Computed values

crystal; space group; system; method; remark; result
the gas-phase dissociative electron attachment e⁻ + RuI(CO) → RuI⁻ + CO; -; -; CCSD(T)//ωB97X-D3(BJ); "not checked against measurements; a ground state's spin is unsure"; thermochemical onset at 0 K 0.19 eV
C on O's site in a stack of amorphous SiO2 between W(110) electrodes with 1.8 more O per nm²; -; 1.2 Å from the electrode's outer plane at interface 1, at a site bonded to 1 Si + 2 W, 8.8×10¹³ per cm²; r²SCAN; one site in one model; "electron transfer to the electrode from the defect (QTAIM/Bader), number of electrons -0.48; shortest bond length of the C atom, to Si 1.85 Å; Bader charge on C -1.89 e"
CHOH adsorbed on Rh(111) precovered with 6.0 CO per nm²; -; 1.01 nm² cell; rev-vdW-DF2; -; "Bader net charge Q_ads -0.03 e; ΔWF on adsorption -0.47 eV; highest harmonic vibrational frequency of the adsorbate 3464 cm^-1"
cyclo[C(C)CCHCHCH]* -> CCHCHCHCC* on Al/Sc-terminated Al3Sc(111); -; -; optB88-vdW//rev-vdW-DF2; the same calculation in rev-vdW-DF2 missed its lab check; forward activation barrier from the adsorbed reactant 0.68 eV
amorphous In-Ga-Zn oxide (In:Ga:Zn = 10:1:1); -; "In atom (neighbours O at 2.13, 2.16, 2.17, 2.17 and 2.64 Å; H at 1.80 Å; nearest metal In at 3.22 Å; 1.8 Å from the defect) at interstitial H (charge -1; as H on metal; nearest metals In at 1.8 Å, In at 1.8 Å, In at 3.2 Å, In at 3.3 Å and In at 3.5 Å)"; LAK on r2SCAN geometries; "such values missed their lab check, which had only other elements; a learned potential made the glass; usually not the lowest form at this charge; includes a lasting rearrangement of the glass"; "¹¹⁵In NMR quadrupolar coupling parameter C_Q 232 MHz; EFG asymmetry parameter η 0.32"
nitrogen substituting for oxygen in amorphous indium gallium zinc oxide (In:Ga:Zn = 2:1:3); -; at an O site originally bonded to Zn at 1.89 Å, In at 2.05 Å, In at 2.12 Å; DD-PBE0; "a learned potential made the glass; not checked against measurements, and a related check on crystals missed; a single hole may be bound too weakly; one site in one model"; effective two-electron correlation energy (U_eff) 0.51 eV
amorphous InGaZnO4 generated with a cooling rate of 270 K/ps; -; "O atom (bonded to 2 Ga and 1 Zn; 3.54 Å from the defect) at interstitial H (charge +1; as a hydroxyl; nearest metals Ga at 2.3 Å, Ga at 2.7 Å, Zn at 2.7 Å, In at 2.8 Å and Zn at 3.0 Å)"; r²SCAN; "not checked against measurements; a learned potential made the glass; without the cell's charged background, about 0.2 eV higher per unit of positive charge; with the core hole its sign may differ"; "O 1s binding energy shift without final-state effects, relative to the O average in the defect-free film -0.29 eV; O 1s binding energy shift without final-state effects, relative to the same atom in the absence of the defect 0.08 eV"
OH-terminated amorphous TiO2 (4.1 OH nm⁻²); -; reaction O-H* + MoO2(acac)2 → O-MoO(OH)(acac)2* (MoO2(acac)2 = bis(acetylacetonato)dioxomolybdenum), 1.46 nm² cell; optB88-vdW//r2SCAN+rVV10; "r2SCAN+rVV10 missed its lab check on barriers; a higher saddle may lie on the way; a lower path may exist; one patch of a glass that a learned potential made"; saddle-point energy relative to the isolated reactants -0.71 eV
titanium disilicide (TiSi2); #70; silicon-site aluminum (Al_Si); optB86b-vdW on r2SCAN geometries; not checked against measurements; heat of solution of aluminum (references: bulk Al and bulk Si) 0.40 eV
a 5-atom Pt cluster on bare β-Mo2N(001); -; lowest flat-lying form; GGA-PBEsol; -; "shortest Pt-Pt bond length in the cluster 2.76 Å; minimum distance to surface N atoms 2.14 Å; cluster net charge from Bader analysis -2.77 e; net spin magnetization of the cluster by Hirshfeld partitioning 0.0 μB; cluster–support adhesion energy, E_adh (gas-phase cluster fixed in the adsorbed geometry as reference, positive for binding) 21.43 eV"
Au2CaGe2; #139; r2SCAN structure; LAK + Boltzmann transport with a constant mean free path; the same calculation in r2SCAN missed its lab check; "normal Hall coefficient at 295 K (low field along a, negative for n-type conduction) 1.48 ×10⁻¹⁰ m³/C; weak-field ordinary Hall constant at 295 K for a c-axis field (positive if hole-like) -0.709 ×10⁻¹⁰ m³/C; ordinary RH at 295 K (low-field limit, directional average, negative if electron-like) 0.752 ×10⁻¹⁰ m³/C"
reaction SiN(C(CH3)(NCH3))(CH3)* → Me-amd* + Si* on Ni-terminated δ-Ni2Si(100) (axes b < a < c); -; Me-amd: N,N'-dimethylacetamidinate; r2SCAN+rVV10//rev-vdW-DF2; "not checked against measurements; the surface itself rearranges"; reaction energy with each species adsorbed separately 0.18 eV
YAl3N4; Cm; interstitial C, an ordered alloy; r2SCAN with HSE06 band edges; "a lower state may be missing; the host's gap may be too narrow"; "(2+/+) thermodynamic transition level above the valence band edge 1.83 eV; (2+/+) thermodynamic transition level below the conduction band edge 1.88 eV; (-/2-) thermodynamic transition level above the valence band edge 3.10 eV; (-/2-) thermodynamic transition level below the conduction band edge 0.61 eV"
(20-21)[1-210] STGB in hcp Ti; -; -; r²SCAN; -; minimum Ti-Ti distance 2.66 Å
Al2Ca3Ge2; #71; r2SCAN structure, axes a < b < c; r2SCAN + SOC + Boltzmann transport with a constant mean free path; "the same calculation in r2SCAN missed its lab check; so anisotropic that a polycrystal's value can lie far from the mean"; "effective carrier density derived from the magnitude of the averaged Hall coefficient at 295 K 2.57 ×10²² cm⁻³; μH(295 K) per nm of mean free path 0.638 cm2/V·s"
cubic diamond (carbon); -; fluorine substitutional (F_C), charge -1, spin 1, about C3v symmetry, nucleus: C with 4 C at 1.52 to 1.55 Å, 2.33 Å from the atom with the most spin, mean of 3 alike; r2SCAN on HSE06 geometries; -; net unpaired spin inside the atomic Voronoi polyhedron 0.033 electrons
aqueous-phase H2O2 oxidation of the SiH(SiH3)F-SiH3 cluster model of Si at its Si-Si bond; -; 3 further explicit waters, etchant at 1 mol/L, multistep oxidation; ωB97M-V/C-PCM//B3LYP-D4; "this method missed its lab check; in ωB97M-V/SMD it lies below a neighboring minimum, so is no barrier from that side"; ΔG at 25 °C from the separated reactants to the first transition state (Si–O bond formation with hydrogen transfer) 45.5 kJ mol⁻¹
α-cristobalite SiO2(101) with 4.9 single silanols per nm²; -; loss peak (mostly the Si-O stretch of O bonded to Hf and Si) in the infrared difference spectrum (after less before, reacting groups only, field normal to the surface, 20 cm-1 line width) of the step O-HfCl3* + N2H4 → O-HfCl2(NHNH2)* + HCl (earlier: HfCl4 binds at O-H and loses Cl as HCl), 1.6 nm² cell; r2SCAN+rVV10; "such values missed their lab check in r2SCAN+rVV10; the product may have lower forms"; wave number (harmonic) 1029 cm^-1
Mo((CH3)3CN)2(CH3NCH2)(N(CH3)2) adsorbed on Mo(111); -; -; RPBE//rev-vdW-DF2; the same calculation in rev-vdW-DF2 missed its lab check; reaction energy to form it from solid molybdenum and gaseous CH4, NH3 and H2 12.40 eV
Si28B6P4O75 model of BPSG with three B and two P for every 14 Si; -; one CH4 molecule, at one cell's bottleneck, in a ring of 4 Si, 1 B, 2 P and 7 O atoms, centred 1.94 Å from the nearest atom of the undisturbed glass, closest contact H to O 2.14 Å, at the transition state; r2SCAN+rVV10; the glass is a bond-switching model; "highest harmonic frequency of the guest (host atoms fixed) 3390 cm^-1; harmonic wavenumber ν̃ of the 2nd highest guest mode in a rigid glass matrix 3320 cm^-1; 3rd largest harmonic wavenumber of the guest species with the host immobilized 3230 cm^-1; 4th highest harmonic eigenfrequency of the guest with the glass immobilised 3090 cm^-1; 5th highest harmonic eigenfrequency of the guest with the glass immobilised 1610 cm^-1; 6th highest harmonic eigenfrequency of the guest with the glass immobilised 1560 cm^-1"
B2Rh6Sn5; #189; r2SCAN structure; HSE06 + Boltzmann transport with a constant mean free path; the same calculation in r2SCAN missed its lab check; "normal Hall coefficient at 295 K (low field along a, negative for n-type conduction) 2.68 ×10⁻¹⁰ m³/C; weak-field ordinary Hall constant at 295 K for a c-axis field (positive if hole-like) -2.15 ×10⁻¹⁰ m³/C; ordinary RH at 295 K (low-field limit, directional average, negative if electron-like) 1.07 ×10⁻¹⁰ m³/C"
Si27C18O45H54 model of porous organosilicate glass (SiCOH) with two methyls for every three silicon atoms; -; reaction Si-CH3 + H2 → Si-H + CH4 of one molecule with one Si-CH3 bond, mean over 3 typical bonds; r2SCAN on r2SCAN+rVV10 geometries; "barely checked against measurements; the glass is a bond-switching model; probably about 0.2 eV too low, to judge by coupled cluster on molecules"; "saddle-point energy (isolated molecule + pristine glass taken as zero) 3.03 eV; barrier height from the molecule's lowest-energy configuration adjacent to the bond 3.04 eV"
(100)-oriented t-ZrO2 (P42/nmc) between two tungsten (110) electrodes shorted together; -; 8 cation planes thick, clamped to the polar phase's lattice, pseudocubic indices, fourfold axis in the plane along the polar phase's long axis, bcc W strained to fit the film, abrupt single-domain model; RPBE on r2SCAN+rVV10 geometries; not checked against measurements; magnitude of the normal component of the electric field within the film 0.4 MV/cm
B2Ir6Sn5; #189; r2SCAN structure; r²SCAN; -; "Sharvin conductance per unit area through the (0001) plane 0.337 ×10¹⁵ S/m²; Sharvin conductance per unit area through the (10-10) plane 0.222 ×10¹⁵ S/m²; Sharvin conductance per unit area through the (11-20) plane 0.229 ×10¹⁵ S/m²; Sharvin conductance per unit area through the (10-11) plane 0.278 ×10¹⁵ S/m²"
single C_Sc defect 2.6 Å beneath the Sc-terminated ScSi(010) surface; -; axes c < a < b, C relaxes off the site; r2SCAN+rVV10 on rescaled rev-vdW-DF2 geometries; "the same calculation in rev-vdW-DF2 missed its lab check on pure metals; run without spin, though it may be magnetic; metastable, as the impurity lies lower away from the site"; ΔE_sub for C replacing Sc, with μ(C) = E(CH4, gas) − 2 E(H2, gas) and μ(Sc) = E(solid Sc) per atom 5.99 eV
Cl substitution for Ni at the (011) TB in MnP-type NiSi; -; substituting on the most open Ni site, one solute atom per 0.66 nm²; r²SCAN; not checked against measurements; segregation energy relative to a substitutional site in bulk NiSi (negative = favorable segregation) -0.72 eV
a-GaZnO (Ga:Zn = 1:1); -; "H atom (neighbours Ga at 1.57 Å (which has 3 O); nearest O at 2.78 and 2.79 Å) at an O vacancy holding one H (charge 0; as H on metal; the missing O was bonded to 1 Ga and 3 Zn; nearest metals Ga at 1.9 Å, Zn at 2.4 Å, Zn at 2.6 Å, Ga at 2.8 Å and Zn at 2.9 Å)"; LAK on r2SCAN geometries; "not checked against measurements; a learned potential made the glass; this form is never the stable one in HSE06"; "¹H isotropic hyperfine coupling constant 10.2 MHz; smallest-magnitude principal value of the ¹H hyperfine tensor 7.6 MHz; intermediate-magnitude principal value of the ¹H hyperfine tensor 7.8 MHz; ¹H hyperfine interaction along the principal axis of strongest coupling 15.1 MHz"
intergranular diffusion of Cr along the Σ5 (310)[001] symmetrical tilt boundary in fcc Au; -; -; r²SCAN; "this method missed its lab check; may depend on the cell's width; metastable, as the host can rebuild around the defect"; segregation energy referenced to the solute's lowest-energy site in bulk Au (negative values favor segregation) -0.01 eV
Si dangling bond back-bonded to two O atoms and one Si atom near the SiO2/Si0.75Ge0.25(110) interface (Si0.75Ge0.25 strained to Si); -; 1.4 Å into the amorphous SiO2 from interface 1, total charge 0, reaction: Si-H + H2O → Si-OH + H2; HSE; "one path at one site in one model; not checked against measurements"; activation barrier in the forward direction 1.73 eV
Co_6 cluster on uncovered β-Si3N4(0001); -; unreacted with the surface; GGA-PBEsol; "the same calculation in r2SCAN+rVV10 missed its lab check; an atom lies within the surface; the surface is metastable, as it has a lower form"; energy of the heaped or upright form less the flat-lying form 0.85 eV
gaseous GeH3(OSiMe3); -; name: (trimethylsiloxy)germane; B2GP-PLYP-D3(BJ)//ωB97X-D3(BJ); "not checked against measurements; the ion is at best metastable"; "AEA -0.59 eV; vertical detachment energy of the anion 1.48 eV"
N_S–V_S complex with the vacancy across the layer in free-standing monolayer 2H-MoS2; -; -; r2SCAN+rVV10; "a lower bound, as the guest's own compounds aren't counted; not checked against measurements"; "E_form of the neutral defect, Mo-rich, N reference: N2 gas 1.19 eV; E_form of the neutral defect, S-rich, N reference: N2 gas 3.96 eV"